First-principles data

Calculations on Y₃RhSb₃ (P3m1) with PBEsol yield a shear modulus of 37 GPa and a Young's modulus of 96 GPa. With r2SCAN, we obtain for Y2CoCuGa2 (Pmc21) a shear modulus of 44 GPa and a Young's modulus of 111 GPa. With r2SCAN, we obtain for Ti₄Pt₂C₃ (P3̄m1) a shear modulus of 116 GPa and a Young's modulus of 297 GPa. Calculations on Sc₂WAl₃ (Cmcm) with r2SCAN yield a shear modulus of 78 GPa and a Young's modulus of 193 GPa. Calculations on K₂MoO₄ (Fd3̄m) with r²SCAN+U+rVV10 yield a shear modulus of 24 GPa and a Young's modulus of 61 GPa. With r²SCAN+rVV10, we obtain for KPtVS₄ (P4₂/mnm) a shear modulus of 9 GPa and a Young's modulus of 24 GPa. Calculations on Nb₂CSe₂ (P3̄m1) with r2SCAN yield a shear modulus of 38 GPa and a Young's modulus of 92 GPa. Calculations on ReSb₅O₁₂(SO₄)₄ (R3) with r²SCAN+rVV10 yield a shear modulus of 48 GPa and a Young's modulus of 110 GPa. Calculations on Cs₂Au (P4₂/mnm) with r2SCAN yield a shear modulus of 2 GPa and a Young's modulus of 6 GPa. Calculations on ordered K₀.₈₇₅Li₀.₁₂₅Si (Pa3̄) with r2SCAN yield a shear modulus of 10 GPa and a Young's modulus of 26 GPa. With r2SCAN, we obtain for NiPtSi (P6̄2m) a shear modulus of 68 GPa and a Young's modulus of 187 GPa. With PBEsol, we obtain for Hf₆N₂Po (C222₁) a shear modulus of 64 GPa and a Young's modulus of 167 GPa.